Relaxed structures from a DFT study of these cases:
- an O vacancy with 2 N in place of 2 O beside it near the interface of monoclinic HfO2(001) on amorphous SiO2
- an O vacancy near the interface of monoclinic HfO2(001) on amorphous SiO2

They can include metastable forms and reference structures, such as a clean host or a free molecule. Learned potentials proposed many of the starting structures, and made any amorphous part.

A periodic cell (Hf50N2O175Si39, charge +3, net moment 1 μB), relaxed in r2SCAN:
266
Lattice="11.4649 0 0 0.1224 11.5557 0 0 0 26.6217" pbc="T T T"
O 10.506 1.822 0.115
O 0.543 4.061 0.05
O 2.908 8.611 0.074
O 7.968 8.827 0.117
O 3.468 11.309 0.091
O 1.177 6.725 0.191
O 6.208 4.132 0.347
O 2.823 2.283 0.513
O 9.669 5.294 0.523
O 0.626 9.304 0.487
O 7.478 0.26 0.626
O 5.491 7.009 0.75
Hf 5.714 11.389 0.663
Hf 3.583 6.764 0.946
Hf 10.038 8.999 0.957
Hf 0.813 2.224 1.201
Hf 7.822 4.469 1.269
Hf 9.16 0.761 1.392
Hf 4.761 3.157 1.36
Hf 2.443 10.08 1.518
Hf 0.165 5.573 1.554
Hf 6.868 7.971 1.662
O 1.229 0.299 1.779
O 3.683 4.88 1.78
O 8.367 2.669 1.867
O 5.919 9.721 1.917
O 10.678 7.343 2.022
O 5.523 1.444 2.386
O 10.175 10.679 2.415
O 0.955 3.769 2.536
O 7.796 6.156 2.482
O 3.337 8.357 2.566
O 10.862 1.738 2.744
O 8.658 8.654 2.739
O 1.732 6.264 2.803
O 3.9 10.953 2.787
O 6.369 4.004 2.888
O 3.568 2.817 3.224
O 10.345 5.085 3.225
O 8.168 0.522 3.294
O 1.277 9.711 3.254
O 5.921 7.55 3.496
Hf 0.381 11.536 3.624
Hf 7.207 2.265 3.703
Hf 2.681 4.597 3.657
Hf 9.542 6.95 3.702
Hf 4.894 9.333 3.729
Hf 4.043 1.037 4.012
Hf 10.903 3.338 4.128
Hf 1.823 7.924 4.09
Hf 8.723 10.28 4.085
Hf 6.379 5.679 4.173
O 2 0.751 4.424
O 4.381 5.347 4.509
O 6.718 9.981 4.509
O 8.912 2.978 4.59
O 11.285 7.525 4.584
O 5.923 1.286 5.084
O 1.349 3.614 5.092
O 8.27 5.898 5.148
O 10.594 10.521 5.053
O 3.698 8.215 5.155
O 11.197 1.438 5.33
O 2.115 6.062 5.407
O 9.003 8.363 5.402
O 4.442 10.694 5.375
O 6.674 3.755 5.505
O 3.663 2.062 5.912
O 1.427 8.992 5.901
O 10.554 4.395 5.959
O 8.34 11.313 5.951
O 6.005 6.61 6.063
Hf 1.657 1.725 6.227
Hf 3.989 6.349 6.339
Hf 10.919 8.627 6.311
Hf 6.36 10.917 6.307
Hf 8.561 4.032 6.387
Hf 9.973 0.398 6.695
Hf 5.38 2.696 6.739
Hf 0.832 5.072 6.729
Hf 3.175 9.63 6.708
Hf 7.749 7.324 6.785
O 2.253 11.452 7.077
O 4.479 4.524 7.176
O 6.795 9.107 7.182
O 9.105 2.25 7.293
O 11.4 6.87 7.269
O 10.957 10.281 7.634
O 6.324 1.023 7.747
O 1.716 3.371 7.693
O 8.632 5.651 7.809
O 4.056 7.96 7.763
O 0.177 1.286 7.897
O 2.514 5.93 8.036
O 4.862 10.5 7.994
O 9.401 8.174 8.065
O 7.124 3.573 8.2
O 2.056 9.271 8.493
O 8.871 0.032 8.57
O 4.322 2.369 8.593
O 11.176 4.702 8.599
O 6.705 6.991 8.72
Hf 1.189 11.077 8.816
Hf 3.446 4.232 8.926
Hf 7.99 1.811 8.983
Hf 10.317 6.528 9.044
Hf 5.664 8.755 8.988
Hf 0.269 2.898 9.231
Hf 4.84 0.538 9.309
Hf 2.569 7.545 9.429
Hf 9.359 9.761 9.368
Hf 7.198 5.218 9.492
O 2.862 0.165 9.758
O 7.36 9.495 9.833
O 5.2 4.8 9.938
O 0.566 7.199 9.984
O 9.776 2.136 10.125
O 2.097 3.214 10.229
O 11.234 10.188 10.172
O 4.462 7.601 10.339
O 6.668 0.805 10.395
O 0.661 1.044 10.357
O 9.103 5.343 10.41
O 2.894 5.591 10.587
O 5.048 10.142 10.686
O 9.731 8.009 10.794
O 7.524 3.25 10.93
O 2.146 9.023 11.08
O 4.461 1.577 11.161
O 11.393 3.91 11.154
O 8.94 10.886 11.215
Hf 2.472 1.484 11.281
Hf 10.507 0.346 11.367
O 6.805 6.17 11.512
Hf 9.47 3.705 11.591
Hf 4.789 5.96 11.567
Hf 0.156 8.378 11.687
Hf 7.031 10.41 11.653
Hf 6.231 2.108 11.992
Hf 1.626 4.706 12.013
Hf 3.591 9.766 12.17
O 1.499 6.933 12.44
Hf 8.394 7.082 12.499
O 5.232 3.882 12.621
O 7.522 8.804 12.569
O 2.36 11.523 12.607
O 11.357 10.353 12.655
O 2.679 3.037 12.774
O 3.926 7.983 13.046
O 7.56 0.982 13.125
N 11.363 1.165 13.126
O 5.443 10.865 13.056
N 10.069 1.617 13.177
O 9.343 4.847 13.196
O 3.388 5.551 13.204
O 10.473 7.09 13.167
Si 2.703 7.003 13.548
Si 4.078 3.247 13.611
O 0.491 4.848 13.592
Si 1.019 11.171 13.607
O 4.826 1.734 13.735
O 1.809 9.55 13.83
Si 10.601 5.611 13.979
Si 8.8 0.975 14.278
Si 5.018 0.205 14.378
O 7.988 6.836 14.413
O 9.585 11.145 14.804
O 2.054 7.327 15.006
O 3.817 11.091 14.956
O 3.825 3.67 15.098
O 1.188 0.112 15.152
Si 1.429 8.814 15.273
O 11.298 9.052 15.387
O 6.112 0.346 15.518
O 8.208 1.809 15.552
O 10.484 5.478 15.565
O 8.731 8.954 15.779
Si 8.023 7.502 15.886
Si 9.983 9.928 15.854
Si 2.59 11.136 16.03
Si 6.829 1.514 16.414
O 2.219 9.606 16.442
O 5.917 2.856 16.485
O 6.546 7.737 16.451
Si 4.524 3.711 16.564
O 4.712 5.278 16.846
O 8.789 6.641 17.031
Si 10.179 5.834 17.125
O 2.933 0.494 17.224
O 10.274 10.519 17.312
O 3.447 3.062 17.557
O 11.41 6.761 17.643
O 4.377 7.839 17.689
Si 5.918 8.367 17.8
O 6.252 9.946 17.795
O 7.037 0.871 17.869
O 2.451 6.042 17.983
Si 4.036 6.265 17.959
O 10.057 4.591 18.174
Si 2.925 1.723 18.284
O 1.412 1.87 18.771
Si 1.097 6.448 18.758
Si 6.983 11.047 18.751
Si 10.081 10.639 18.931
O 6.492 7.784 19.207
O 8.48 10.632 19.219
O 4.748 5.814 19.335
O 10.701 0.433 19.398
O 3.978 1.405 19.429
O 1.376 7.758 19.632
Si 10.671 4.397 19.7
O 0.595 5.234 19.697
O 10.799 9.414 19.711
Si 0.311 1.523 19.912
O 5.981 11.218 20.006
O 10.938 2.874 20.124
Si 5.999 6.516 20.087
O 7.24 5.512 20.274
Si 0.723 8.978 20.441
O 1.81 10.188 20.437
Si 4.791 0.71 20.632
O 9.691 4.971 20.841
O 1.118 1.022 21.241
O 5.734 1.808 21.327
Si 8.225 5.056 21.479
O 3.639 0.051 21.586
O 5.419 6.894 21.557
Si 2.163 11.273 21.604
O 7.684 3.61 22.042
O 5.166 4.245 21.982
O 0.47 8.552 21.991
Si 6.184 3.018 22.275
Si 5 5.735 22.605
O 8.226 6.194 22.655
O 1.69 10.615 23.031
O 3.51 5.842 23.156
Si 0.728 9.327 23.388
O 6.027 2.41 23.787
O 5.973 5.824 23.899
Si 7.376 6.586 23.988
O 10.769 9.769 23.994
O 10.142 0.672 24.335
O 7.117 8.151 24.266
O 11.199 2.971 24.418
O 1.738 4.572 24.372
O 8.276 10.412 24.521
O 3.538 1.398 24.575
Si 3.229 5.115 24.577
O 1.35 8.378 24.555
O 10.752 5.505 24.752
Si 9.808 10.748 24.814
Si 4.833 2.384 24.853
O 4.19 3.853 24.948
Si 0.338 4.329 25.053
Si 11.092 1.597 25.204
O 8.167 6.007 25.289
Si 7.285 9.389 25.296
O 1.139 1.086 25.693
O 5.95 10.162 25.742
O 3.443 6.14 25.755
Si 9.704 6.2 25.757
Si 2.78 1.08 25.967
O 10.159 7.708 26.015
Si 1.406 8.198 26.154
O 5.26 1.798 26.337
O 9.982 10.759 26.442

A periodic cell (Hf50N2O175Si39, charge +1, net moment 1 μB), relaxed in r2SCAN:
266
Lattice="11.4649 0 0 0.1224 11.5557 0 0 0 26.6217" pbc="T T T"
O 10.501 1.838 0.133
O 0.543 4.073 0.066
O 2.896 8.617 0.085
O 7.96 8.837 0.136
O 3.466 11.316 0.101
O 1.159 6.731 0.191
O 6.202 4.141 0.337
O 2.813 2.292 0.52
O 9.663 5.303 0.535
O 0.615 9.312 0.496
O 7.475 0.27 0.628
Hf 5.708 11.405 0.692
O 5.47 7.021 0.779
Hf 3.561 6.77 0.987
Hf 10.029 9.01 0.987
Hf 0.805 2.229 1.229
Hf 7.807 4.478 1.278
Hf 9.149 0.774 1.419
Hf 4.76 3.17 1.376
Hf 2.436 10.086 1.543
Hf 0.157 5.581 1.581
Hf 6.854 7.979 1.691
O 1.226 0.309 1.79
O 3.671 4.878 1.783
O 8.357 2.68 1.865
O 5.911 9.735 1.923
O 10.667 7.351 2.027
O 5.51 1.444 2.376
O 10.163 10.684 2.42
O 7.784 6.161 2.488
O 0.947 3.774 2.551
O 3.33 8.365 2.573
O 10.852 1.741 2.757
O 1.739 6.273 2.798
O 8.649 8.66 2.756
O 3.891 10.96 2.8
O 6.348 4.008 2.871
O 3.571 2.829 3.241
O 10.346 5.098 3.239
O 8.158 0.534 3.303
O 1.268 9.719 3.262
O 5.92 7.566 3.514
Hf 7.19 2.281 3.723
Hf 2.668 4.604 3.689
Hf 9.533 6.961 3.734
Hf 0.372 11.547 3.657
Hf 4.887 9.347 3.758
Hf 4.022 1.045 4.045
Hf 1.813 7.93 4.118
Hf 8.711 10.291 4.117
Hf 10.895 3.344 4.161
Hf 6.367 5.681 4.192
O 1.987 0.758 4.435
O 4.369 5.368 4.498
O 6.707 9.993 4.517
O 8.901 2.987 4.58
O 11.276 7.532 4.589
O 5.912 1.296 5.085
O 1.345 3.62 5.103
O 8.263 5.907 5.148
O 10.585 10.538 5.057
O 3.689 8.227 5.156
O 11.189 1.449 5.34
O 2.103 6.066 5.409
O 9.002 8.37 5.42
O 4.436 10.705 5.387
O 6.653 3.759 5.46
O 3.648 2.049 5.929
O 1.417 8.99 5.906
O 10.541 4.39 5.97
O 8.327 11.317 5.961
O 5.998 6.595 6.074
Hf 1.638 1.729 6.275
Hf 6.346 10.92 6.344
Hf 8.533 4.037 6.396
Hf 3.975 6.349 6.365
Hf 10.911 8.614 6.355
Hf 9.966 0.4 6.73
Hf 3.168 9.633 6.735
Hf 5.373 2.704 6.761
Hf 0.816 5.071 6.77
Hf 7.737 7.331 6.825
O 2.239 11.452 7.082
O 4.439 4.511 7.154
O 6.788 9.116 7.183
O 9.097 2.257 7.28
O 11.386 6.866 7.278
O 10.953 10.277 7.633
O 1.688 3.36 7.708
O 4.05 7.958 7.749
O 6.312 1.017 7.754
O 8.623 5.639 7.804
O 0.157 1.279 7.906
O 2.504 5.92 8.03
O 4.851 10.498 8.01
O 7.088 3.582 8.094
O 9.391 8.166 8.095
O 2.042 9.261 8.482
O 8.87 0.037 8.583
O 4.326 2.37 8.602
O 11.171 4.707 8.618
O 6.719 7.015 8.723
Hf 1.173 11.071 8.842
Hf 7.965 1.837 8.975
Hf 3.432 4.224 8.951
Hf 5.66 8.767 9.031
Hf 10.286 6.514 9.113
Hf 0.216 2.898 9.301
Hf 4.834 0.534 9.368
Hf 2.552 7.537 9.439
Hf 9.337 9.766 9.417
Hf 7.197 5.203 9.493
O 2.859 0.15 9.763
O 5.179 4.839 9.882
O 7.346 9.516 9.851
O 0.552 7.183 9.996
O 9.759 2.118 10.105
O 2.075 3.198 10.244
O 11.241 10.155 10.18
O 0.66 1.01 10.341
O 4.45 7.594 10.297
O 6.695 0.808 10.409
O 9.063 5.392 10.431
O 2.87 5.572 10.59
O 7.488 3.28 10.69
O 5.056 10.148 10.725
O 9.731 8.004 10.828
O 2.153 8.981 11.044
O 4.462 1.574 11.175
O 11.336 3.864 11.197
O 8.95 10.816 11.249
Hf 2.469 1.466 11.309
Hf 10.494 0.354 11.385
O 6.781 6.16 11.504
Hf 4.767 5.963 11.581
Hf 9.348 3.561 11.72
Hf 0.186 8.376 11.722
Hf 7.007 10.411 11.739
Hf 6.364 2.136 11.995
Hf 1.579 4.651 12.017
Hf 3.551 9.673 12.245
O 1.509 6.876 12.436
Hf 8.423 7.039 12.438
O 5.26 3.914 12.538
O 7.487 8.755 12.55
O 11.446 10.327 12.694
O 2.329 11.524 12.661
O 2.706 3.008 12.779
O 4.027 7.778 12.929
N 11.413 1.35 12.984
N 9.932 1.709 13.021
O 7.458 0.648 13.094
O 9.331 4.953 13.152
O 3.364 5.45 13.204
O 10.513 7.133 13.185
O 5.278 10.747 13.175
Si 4.126 3.289 13.546
Si 2.722 6.936 13.536
Si 0.86 11.476 13.514
O 0.476 4.834 13.617
O 4.94 1.782 13.697
O 2.083 9.258 13.725
Si 10.603 5.637 13.964
Si 8.793 0.915 14.116
Si 4.965 0.259 14.381
O 8.03 6.864 14.399
O 9.702 11.151 14.71
O 2.126 7.188 15.044
O 3.933 3.689 15.055
O 1.135 11.525 15.109
O 3.692 11.482 15.063
Si 1.55 8.73 15.174
O 11.412 8.998 15.293
O 8.194 1.72 15.42
O 6.061 0.301 15.538
O 10.473 5.483 15.561
O 8.835 8.978 15.747
Si 10.119 9.924 15.743
Si 8.087 7.544 15.85
Si 2.445 11.156 16.017
Si 6.863 1.465 16.345
O 2.308 9.571 16.339
O 6.613 7.799 16.436
O 5.996 2.836 16.474
Si 4.59 3.658 16.525
O 4.753 5.21 16.91
O 8.818 6.688 17.035
Si 10.184 5.842 17.114
O 10.418 10.505 17.221
O 2.475 0.437 17.346
O 3.489 2.932 17.44
O 11.434 6.736 17.655
O 4.424 7.798 17.667
O 7.116 0.858 17.817
Si 5.954 8.366 17.788
O 6.264 9.951 17.836
O 2.475 6.008 18.012
Si 4.061 6.234 17.968
O 10.041 4.603 18.182
Si 2.889 1.696 18.267
Si 7.068 11.057 18.722
Si 1.112 6.416 18.768
Si 10.192 10.656 18.826
O 1.513 2.12 18.961
O 8.589 10.644 19.128
O 6.509 7.782 19.208
O 10.832 0.455 19.275
O 4.045 1.242 19.27
O 4.741 5.83 19.378
Si 10.65 4.392 19.705
O 0.589 5.205 19.709
O 1.396 7.719 19.66
O 10.876 9.445 19.664
Si 0.34 1.569 19.932
O 6.13 11.261 20.034
Si 5.999 6.536 20.104
O 10.871 2.861 20.158
O 7.233 5.525 20.295
Si 0.765 8.975 20.43
O 1.88 10.161 20.435
Si 4.838 0.702 20.562
O 9.681 4.982 20.855
O 5.676 1.893 21.242
O 1.101 0.982 21.259
O 3.674 0.075 21.535
Si 8.217 5.066 21.496
O 5.429 6.933 21.577
Si 2.202 11.264 21.591
O 5.145 4.291 21.991
O 0.476 8.58 21.985
O 7.658 3.622 22.051
Si 6.144 3.045 22.253
Si 4.993 5.777 22.624
O 8.223 6.202 22.674
O 1.753 10.602 23.025
O 3.505 5.894 23.178
Si 0.751 9.344 23.389
O 5.976 2.389 23.742
O 5.97 5.845 23.915
Si 7.375 6.602 24.009
O 10.799 9.818 23.985
O 7.116 8.166 24.283
O 10.124 0.698 24.355
O 11.21 2.982 24.435
O 1.728 4.606 24.376
O 8.291 10.405 24.525
O 3.509 1.406 24.581
Si 3.222 5.141 24.591
O 1.345 8.388 24.562
Si 4.809 2.388 24.845
O 10.741 5.511 24.765
Si 9.817 10.761 24.828
O 4.181 3.866 24.912
Si 0.337 4.345 25.075
Si 11.087 1.61 25.227
O 8.165 6.016 25.304
Si 7.287 9.405 25.319
O 1.128 1.078 25.701
O 5.954 10.186 25.747
O 3.442 6.143 25.782
Si 9.701 6.215 25.777
Si 2.769 1.084 25.985
O 10.147 7.727 26.016
Si 1.395 8.207 26.168
O 5.25 1.814 26.325
O 9.986 10.765 26.45

A periodic cell (Hf50N2O175Si39, charge +4), relaxed in r2SCAN:
266
Lattice="11.4649 0 0 0.1224 11.5557 0 0 0 26.6217" pbc="T T T"
O 0.541 4.058 0.05
O 10.509 1.818 0.119
O 2.916 8.608 0.068
O 7.974 8.823 0.103
O 3.467 11.308 0.084
O 1.187 6.725 0.184
O 6.227 4.126 0.34
O 2.834 2.284 0.511
O 9.671 5.298 0.504
O 0.636 9.306 0.484
O 7.484 0.253 0.636
O 5.507 7.008 0.739
Hf 5.719 11.386 0.654
Hf 3.599 6.764 0.931
Hf 10.048 8.996 0.945
Hf 0.823 2.224 1.196
Hf 4.774 3.156 1.343
Hf 7.84 4.467 1.26
Hf 9.171 0.752 1.391
Hf 0.178 5.573 1.54
Hf 2.454 10.081 1.509
Hf 6.884 7.97 1.648
O 1.242 0.297 1.779
O 3.705 4.885 1.78
O 8.381 2.665 1.865
O 5.934 9.717 1.911
O 10.696 7.344 2.015
O 5.541 1.454 2.381
O 10.198 10.677 2.427
O 0.976 3.772 2.533
O 7.814 6.159 2.473
O 3.357 8.36 2.568
O 8.675 8.657 2.731
O 10.882 1.737 2.752
O 1.746 6.267 2.8
O 3.921 10.962 2.767
O 6.389 4.011 2.883
O 3.586 2.821 3.217
O 10.356 5.083 3.206
O 8.191 0.521 3.301
O 1.303 9.715 3.262
O 5.939 7.552 3.49
Hf 2.705 4.601 3.644
Hf 0.409 11.539 3.625
Hf 7.233 2.27 3.685
Hf 9.565 6.95 3.683
Hf 4.915 9.337 3.71
Hf 4.062 1.041 3.995
Hf 10.927 3.345 4.115
Hf 1.849 7.922 4.085
Hf 8.761 10.278 4.081
Hf 6.4 5.684 4.158
O 2.023 0.768 4.423
O 4.404 5.344 4.517
O 6.748 9.99 4.495
O 8.936 2.987 4.58
O 11.309 7.528 4.579
O 5.948 1.289 5.077
O 1.374 3.617 5.094
O 8.289 5.905 5.135
O 10.632 10.523 5.073
O 3.732 8.216 5.169
O 4.455 10.7 5.349
O 11.226 1.449 5.356
O 2.143 6.07 5.409
O 9.03 8.367 5.391
O 6.702 3.767 5.501
O 3.691 2.071 5.91
O 10.575 4.425 5.927
O 1.46 8.985 5.91
O 8.381 11.311 5.964
O 6.031 6.623 6.06
Hf 1.687 1.739 6.227
Hf 4.02 6.357 6.331
Hf 10.952 8.626 6.299
Hf 6.387 10.946 6.262
Hf 8.594 4.045 6.366
Hf 10.013 0.399 6.706
Hf 5.408 2.718 6.721
Hf 0.854 5.071 6.713
Hf 3.208 9.636 6.698
Hf 7.781 7.329 6.755
O 2.251 11.44 7.054
O 4.52 4.546 7.189
O 6.828 9.119 7.158
O 9.142 2.259 7.269
O 11.434 6.876 7.267
O 6.38 1.047 7.728
O 1.745 3.387 7.705
O 10.996 10.268 7.676
O 8.649 5.676 7.79
O 4.101 7.958 7.811
O 4.905 10.532 7.935
O 0.217 1.285 7.958
O 9.428 8.182 8.047
O 2.542 5.937 8.05
O 7.165 3.598 8.212
O 11.161 4.688 8.538
O 2.092 9.278 8.506
O 8.952 0.06 8.602
O 4.374 2.398 8.573
O 6.719 7.015 8.739
Hf 1.241 11.092 8.818
Hf 3.487 4.245 8.931
Hf 5.756 8.803 8.93
Hf 8.061 1.85 8.97
Hf 10.309 6.503 9.008
Hf 4.939 0.57 9.249
Hf 0.301 2.94 9.259
Hf 9.435 9.76 9.343
Hf 2.612 7.542 9.416
Hf 7.203 5.235 9.507
O 2.928 0.211 9.661
O 7.449 9.559 9.788
O 5.208 4.838 9.989
O 0.596 7.165 9.983
O 9.798 2.187 10.121
O 2.159 3.208 10.245
O 11.3 10.209 10.247
O 6.756 0.856 10.391
O 9.081 5.42 10.396
O 0.717 1.082 10.48
O 4.461 7.793 10.509
O 2.945 5.628 10.619
O 5.177 10.236 10.559
O 9.772 8.035 10.765
O 7.532 3.321 10.966
O 4.558 1.642 11.09
O 11.413 4.062 11.064
O 2.154 8.984 11.09
Hf 2.598 1.434 11.239
O 9.014 10.909 11.248
Hf 10.533 0.349 11.362
O 6.782 6.179 11.57
Hf 0.212 8.293 11.625
Hf 7.083 10.465 11.633
Hf 9.479 3.753 11.663
Hf 4.787 5.93 11.683
Hf 3.866 9.448 11.932
Hf 6.261 2.153 11.989
Hf 1.631 4.677 11.999
Hf 8.428 7.097 12.449
O 1.532 6.873 12.454
O 7.508 8.817 12.473
O 2.629 11.342 12.493
O 5.183 3.835 12.707
N 10.344 2.025 12.756
O 2.627 2.932 12.768
O 11.491 10.776 12.773
O 5.408 10.684 13.033
O 9.338 5.094 13.131
O 3.986 7.779 13.092
O 7.401 0.78 13.153
O 10.564 7.223 13.16
O 3.333 5.43 13.292
N 9.314 2.22 13.413
Si 1.429 10.9 13.523
Si 4.006 3.128 13.643
O 0.44 4.827 13.557
Si 2.681 6.903 13.622
O 4.765 1.607 13.692
O 1.765 9.322 13.805
Si 10.633 5.726 13.953
Si 4.966 0.064 14.329
Si 8.475 0.965 14.431
O 8.024 6.975 14.374
O 9.55 11.284 14.816
O 1.304 0.142 14.929
O 3.809 10.896 14.951
O 3.647 3.459 15.132
O 1.979 7.252 15.066
Si 1.32 8.733 15.323
O 11.209 9.1 15.379
O 6.001 0.249 15.533
O 10.505 5.603 15.536
O 7.936 1.801 15.687
O 8.628 9.114 15.775
Si 7.998 7.616 15.851
Si 9.927 10.025 15.868
Si 2.582 11.121 15.984
O 6.502 7.763 16.397
O 2.083 9.636 16.427
Si 6.573 1.424 16.532
O 5.656 2.742 16.606
Si 4.3 3.643 16.607
O 4.54 5.22 16.758
O 8.798 6.781 16.988
O 2.924 0.552 17.105
Si 10.169 5.947 17.097
O 10.226 10.598 17.331
O 11.397 6.87 17.633
O 4.316 7.787 17.626
O 3.217 3.098 17.657
Si 5.848 8.324 17.765
O 6.114 9.91 17.83
Si 3.964 6.223 17.915
O 6.847 0.802 17.97
O 2.379 6.047 17.984
O 10.031 4.689 18.122
Si 2.825 1.667 18.294
O 1.309 1.626 18.767
Si 1.057 6.514 18.767
Si 6.857 10.96 18.826
Si 9.983 10.632 18.962
O 6.442 7.718 19.149
O 8.378 10.545 19.211
O 4.72 5.743 19.255
O 3.935 1.314 19.371
O 10.513 0.437 19.515
O 1.377 7.821 19.629
Si 10.628 4.444 19.651
O 0.527 5.313 19.7
O 10.747 9.405 19.692
Si 0.196 1.494 19.94
O 10.927 2.913 20.012
Si 5.948 6.457 20.037
O 5.885 11.124 20.103
O 7.19 5.462 20.24
Si 0.677 9.014 20.444
O 1.721 10.26 20.447
Si 4.716 0.689 20.642
O 9.641 4.957 20.807
O 0.991 1.063 21.3
O 5.675 1.813 21.271
Si 8.18 5.032 21.45
O 5.355 6.86 21.494
O 3.536 0.123 21.615
Si 2.067 11.326 21.636
O 7.653 3.584 22.016
O 5.138 4.233 21.983
O 0.435 8.569 21.988
Si 6.15 2.997 22.246
Si 4.973 5.73 22.586
O 8.19 6.185 22.61
O 1.626 10.637 23.055
O 3.489 5.834 23.154
Si 0.691 9.326 23.396
O 6.01 2.366 23.749
O 5.954 5.855 23.871
Si 7.37 6.592 23.956
O 10.729 9.74 24.01
O 7.132 8.161 24.242
O 10.152 0.663 24.334
O 11.18 2.972 24.42
O 1.752 4.527 24.382
O 1.342 8.381 24.549
O 8.257 10.44 24.53
O 3.531 1.395 24.568
Si 3.235 5.095 24.574
O 10.776 5.514 24.742
Si 4.836 2.368 24.836
Si 9.794 10.751 24.818
O 4.217 3.847 24.939
Si 0.34 4.322 25.048
Si 11.09 1.597 25.205
O 8.18 6.009 25.246
Si 7.282 9.389 25.286
O 1.14 1.097 25.7
Si 9.709 6.201 25.734
O 5.943 10.15 25.744
O 3.449 6.12 25.753
Si 2.782 1.081 25.964
O 10.166 7.705 26.013
Si 1.412 8.199 26.147
O 5.269 1.789 26.323
O 9.98 10.762 26.448
